{"formula": "am-InGaZnO4 with a surface OH concentration of 6.9 per nm²", "case": "Zn atom (bonded to 2 O of the surface) of the adsorbed product of the step O-H* + O-ZnEt* → (O)2Zn* + C2H6 (earlier: ZnEt2 binds at O-H and loses Et as C2H6), coverage 0.86 per nm²", "xc": "r2SCAN+rVV10", "remark": "one small patch, and a learned potential made the glass; the surface is metastable, as it has a lower form; the product may have lower forms", "d_min(Zn_ads–O_surf) [Å]": 1.80, "length of the longest bond from zinc to surface oxygen [Å]": 1.82, "height h above the top non-H atom of the adsorbate-free slab [Å]": 0.5}
{"formula": "hydroxylated wurtzite ZnO(0001) surface with 5.6 OH per nm² in bridge sites", "case": "surface Zn atom (bonded to 3 O, and to O of the adsorbate; 1.3 Å below the adsorbate-free surface's top heavy atom) beside reacted acetic acid (split into C2H3O2 (on Zn) and H (on O)), coverage 0.92 per nm²", "xc": "r2SCAN+rVV10", "remark": "the slab has an unscreened polarization field; other products may be lower", "shortest Zn-O bond distance [Å]": 1.94, "max. Zn-O bond distance [Å]": 1.96, "Zn(surface)-O(adsorbate) bond distance [Å]": 2.01}